ordered Ga0.5Al0.5N (P3m1, #156) | HSE06@PBE | calculated widest gap near the Fermi level 4.225 eV | calculated gap between filled and empty levels 4.225 eV
Hf3Si2 (P4/mbm, #127), Ti at the Hf position (Ti_Hf) (6-fold site), 1 in 18 | DFT (PBEsol) | density of states within about 0.4 eV of the Fermi level 0.661 states/eV per atom